Computed values

We ran PET-MAD-S 1.6 (machine-learned potential) on LiNiO<sub>2</sub>(001) surface in I4<sub>1</sub>/amd (4.2 Å film) and found that its E<sub>surf</sub> is 1.64 J/m^2.
When Nb<sub>2</sub>VSi<sub>6</sub>(001) surface in C222 (19.5 Å film) is calculated with GGA-PBEsol, the E<sub>surf</sub> is 2.42 J/m^2.
We ran PET-MAD-S 1.6 (machine-learned potential) on PbZnS<sub>2</sub>(11-20) surface in R3m (7.8 Å film) and found that its E<sub>surf</sub> is 0.32 J/m^2.
We ran MACE-MPA-0 (machine-learned potential) on the (101) surface of BaCo2As2 in I4/mmm (3.7 Å film) and found that its E<sub>surf</sub> is 0.99 J/m^2.
We ran r²SCAN on hexagonal close-packed Rh(0001) surface (10.8 Å film) (remark: doubtful: it includes the strain energy of another functional's geometry) and found that its E<sub>surf</sub> is 2.06 J/m^2.
We ran GGA-PBEsol on the (010) surface of Fe5Co in Cmmm (12.0 Å film) and found that its E<sub>surf</sub> is 2.85 J/m^2.
We ran PET-OMAD-S (machine-learned potential) on the (001) surface of Mg2ZnO3 in Immm (9.1 Å film) and found that its E<sub>surf</sub> is 2.18 J/m^2.
We ran GGA-PBE on the (100) surface of SnSiO4 in P-421m (4.5 Å film) (remark: doubtful: it includes the strain energy of another functional's geometry) and found that its E<sub>surf</sub> is 0.49 J/m^2.